Q: What does MACE-MPA-0 (machine-learned potential) give for VOS [Pmn21] (remark: doubtful: it relaxed to a cell whose proportions differ from the given one's by over 8%; without LO-TO splitting)?
A: The highest optical phonon frequency at Γ is 358 cm^-1.

Q: What does LDA give for γ-titanium monoaluminide (biaxially strained by +2.4% in the (100) plane, cell otherwise fixed) (remark: without LO-TO splitting)?
A: The highest optical phonon frequency at Γ is 286 cm^-1.

Task: estimate the PBE result for B2 CoGa (ε_[111] = -1.6%, uniaxial) (remark: without LO-TO splitting).
Answer: highest optical phonon frequency at Γ 251 cm^-1

Q: What does PET-OMat-S (machine-learned potential) give for Cd5Al3 [F222] (remark: without LO-TO splitting)?
A: The highest optical phonon frequency at Γ is 203 cm^-1.

Q: What does MACE-MPA-0 (machine-learned potential) give for Cd2AsBr [P3m1] (remark: without LO-TO splitting)?
A: The highest optical phonon frequency at Γ is 203 cm^-1.

Task: estimate the MACE-MPA-0 (machine-learned potential) result for CdZnS2 [P-4m2] (remark: without LO-TO splitting).
Answer: highest optical phonon frequency at Γ 288 cm^-1

Q: What does MACE-MPA-0 (machine-learned potential) give for Sr2HfGeO6 [Fm-3m] (remark: without LO-TO splitting)?
A: The highest optical phonon frequency at Γ is 778 cm^-1.

Q: What does PBEsol give for Cr3Si [Pm-3n] (remark: without LO-TO splitting)?
A: The highest optical phonon frequency at Γ is 426 cm^-1.